Calculated properties

At the r2SCAN+rVV10 level, Ti(HPO4)2·H2O in P21/c shows a first-neighbor distance r(H–O) of 0.97 Å, a first-neighbor distance r(P–O) of 1.52 Å and a first-neighbor distance r(Ti–O) of 1.92 Å.
At the r2SCAN meta-GGA level, Na3MoO3N in Pmn21 shows a DOS effective mass md* of the conduction band of 2.7 m₀, an effective density of states at the conduction band edge at 300 K of 1.1e+20 cm⁻³, a gap to the next-higher conduction band of 0.00 eV, a hole eff. mass of 9.8 m₀, a hole density-of-states effective mass of 15 m₀ and a 300 K effective density of valence-band states NV of 1.5e+21 cm⁻³.
According to r2SCAN meta-GGA, AgHg₂PO₄ in Pbam has a conduction-band effective mass of 0.37 m₀.
At the HSE06 hybrid DFT level, FeTc₂F₈ in P1̄ shows a calculated band gap of 2.1 eV.
According to r2SCAN meta-GGA, SrCa₂WO₆ in R3 has a hull distance of 81 meV/atom, a cohesive energy Ec of 6.08 eV per atom, a crystal density of 5.23 g/cm³ and a formation enthalpy with spin-orbit coupling of -2.976 eV per atom.
At the r2SCAN+rVV10 level, Ge₃SCl₄ in Cc shows an in-plane electron effective mass of 1.6 m₀, a DOS effective mass md* of the conduction band of 2.6 m₀, an effective density of states at the conduction band edge at 300 K of 1.1e+20 cm⁻³, a gap to the next-higher conduction band of 0.16 eV, a hole eff. mass of 4.7 m₀ and an in-plane hole effective mass m*h,∥ of 4.8 m₀.
According to r2SCAN meta-GGA, Hf₂Pd₉Sb in P4/mmm has a modulus of rigidity of 75.7 GPa, a modulus of elasticity in tension of 199 GPa, a ν of 0.32, a crystal density of 12.5 g/cm³, an incompressibility K of 180 GPa and an elastic anisotropy (universal index) of 0.17.
According to r2SCAN meta-GGA, BaMgIn₂Ga₂ in P3̄m1 has a CIE L* of 85, a CIE a* of -1, a b* coordinate in CIELAB colour space of 1 and a CIELAB chroma C* of 2.
At the r2SCAN meta-GGA level, FeIrPt₆ in I4/mmm shows a C11 of 381 GPa, a C12 of 231 GPa, a C13 of 206 GPa, a C33 of 379 GPa, a C44 of 113 GPa and a C66 of 155 GPa.
At the r2SCAN meta-GGA level, U₂N₂S in P3̄m1 shows a plasma frequency of 1.04 eV, an RMS Fermi velocity of 0.92 ×10⁵ m/s, a product of resistivity and mean free path of 46.1 ×10⁻¹⁶ Ω m², a minimum plasma frequency of 0.25 eV, a largest principal value of ωp of 1.26 eV and a resistivity scaling figure of merit ρλ for the best axis of 31.5 ×10⁻¹⁶ Ω m².
According to r2SCAN meta-GGA, Zr₂FeZn in P4/mmm has a bare conduction-electron plasma energy Ep of 3.93 eV, a lowest bare plasma energy over all polarisations of 3.57 eV, an energy of the lowest-lying plasmon of 16.09 eV, an αs (opaque sample) of 45 %, a fraction of daylight transmitted by a 10-nm-thick film of 23 % and an energy width ΔE of the hyperbolic window of 0.00 eV.
According to r2SCAN+U+rVV10, RbMnICl₂ in P2₁/m has an average spin moment ms per Mn site including the moments it induces of 5 μB.